DFT results

r2SCAN+U gives the (110) surface of CuGd3O6 (space group P-1, No. 2) a surface energy γ of 1.08 J m⁻².
DFT (r2SCAN) predicts that O(i) in Cu5Ge2 (space group Cmcm, No. 63) (remark: sensitive to the k-mesh, with the framework broken) has a binding energy Eb of one inserted O atom of 0.72 eV.
hybrid DFT (HSE06) gives CdMg2S3 (space group Fdd2, No. 43) an average volume per atom of 23.5 Å^3/atom.
DFT (r2SCAN) predicts that Li2MgAl5 (space group I4/mmm) has an E_f of -0.06 eV per atom.
DFT (r2SCAN) predicts that the (105) surface of GeTa2 (space group I4/mmm, No. 139) has a work function of 4.35 eV.
r2SCAN+rVV10 predicts that the (111) surface of thallium hexachlorostannate (Tl2SnCl6) (space group Fm-3m, No. 225) has an E_vac − E_VBM (semilocal DFT) of 7.56 eV and an electron affinity (semilocal DFT) of 4.76 eV.
DFT (r2SCAN) gives cubic strontium stannate (space group Pm-3m, No. 221) a shear modulus of 102 GPa and a modulus of elasticity of 254 GPa.
r2SCAN+rVV10 predicts that β-bismuth ferrite has a net magnetic moment μ of 0.00 Bohr magnetons per atom. When BiFeO3 (perovskite) is measured, the saturation moment per atom is 0.01 μB (in a saturating field, 5 K, weak ferromagnetism of canted antiferromagnet, epitaxial film, SQUID magnetometry).
DFT (r2SCAN) predicts that the (114) surface of B2Co2Ta (space group I4/mmm, No. 139) (non-spin-polarized) has a surface energy γ of 3.29 J m⁻².
DFT (r2SCAN) gives Be4KP3 (space group P4/mmm, No. 123) a bulk elastic modulus of 56 GPa.
DFT (PBEsol) predicts that HfNi2Sb (space group P6_3/mmc, No. 194) has a shear modulus of 69 GPa and a modulus of elasticity of 182 GPa.
DFT (r2SCAN) gives PRuTa (space group Pnma, No. 62) a bulk elastic modulus of 285 GPa.
DFT (r2SCAN) gives HfO56Ti7V16 (space group R-3, No. 148) a bulk elastic modulus of 21 GPa.
DFT (r2SCAN) gives Sr2FeReO6 (space group I4/m) an E_f of -2.43 eV per atom.
r2SCAN+rVV10, without spin-orbit coupling, over all directions predicts that thulium pentaphosphide (TmP5) (space group P2_1/m, No. 11) has an electron effective mass of 0.47 m_0.
r2SCAN+rVV10 gives InMo3Se3 (space group P63/m) a bulk elastic modulus of 45 GPa.